| Formula | Symmetry | System | Functional | Result |
|---|---|---|---|---|
| IrGa2O6 | - | slab cut parallel to the (010) plane, about 10 Å thick (on the ordered crystal's own axes), with Se for the outermost O | DFT-HSE06 | net spin moment 0.08 μ_B/atom |
| Ba3Bi2S8 | P-3m1 | - | DFT-r2SCAN | effective mass of electrons 0.26 m₀ |
| LiVSe2 (11-20) surface | #160 | 6.7 Å film | DFT-HSE06 | conduction band minimum below the vacuum level 4.49 eV |
| SrRuNiO6 | #149 | manganese dopant on a ruthenium site, 25% Mn | DFT-HSE06 | total spin moment ms of the cell 7 μ_B; largest local magnetic moment (spin contribution) 2.154 μ_B |